First-principles data

TM run on ScCuSnS3 [Cmc21], (110) surface, 7.2 Å film finished: electron affinity = 3.71 eV
optPBE-vdW run on In₃Ga₂PAs₄ (010) [Cm], 4.2 Å slab finished: electron affinity = 3.73 eV